Calculated properties

PBEsol run on AuSb3O6 (P2/m), at 15 GPa finished: average electron effective mass = 1.77 m0
r2SCAN run on orthorhombic Na2SeO4 (Cmcm, no. 63), +0.75% strain applied along the [010] axis finished: average electron effective mass = 0.56 m0
vdW-DF3-opt2 run on Al3GaO4 (C2), +1% biaxial strain in the (001) plane (remark: doubtful) finished: average electron effective mass = 0.94 m0
LMBJ run on SrMg2P2 (I4/mmm), on the lattice of BaMg2P2 finished: average electron effective mass = 0.34 m0
PBEsol run on HfGeSi2O8 (P3), +1.6% biaxial strain in the (0001) plane, other dimensions held finished: average electron effective mass = 0.67 m0
EV93 run on rhombohedral CuGaSO (R3m, no. 160) finished: average electron effective mass = 0.38 m0
r2SCAN+D3(BJ) run on monoclinic C2H12Ga2N2 (P21/c, no. 14) (remark: doubtful) finished: average electron effective mass = 1.16 m0
HSE06 run on rhombohedral lithium lanthanum selenide LiLaSe2 (R-3m, no. 166) finished: average electron effective mass = 0.44 m0
rev-vdW-DF2 run on rhombohedral lanthanum indium selenide LaInSe3 (R3m, no. 160) finished: average electron effective mass = 0.26 m0
r2SCAN+D3(BJ) run on triclinic C10H14O4Pt (P-1, no. 2), P = 4 GPa finished: average electron effective mass = 2.27 m0
r2SCAN+D3(BJ)-ATM run on C2N2O6Se2 (C2/c) finished: average electron effective mass = 0.90 m0
HSE06 run on ZrMoWO8 (Cm), -1.5% uniaxial strain along [010] finished: average electron effective mass = 0.87 m0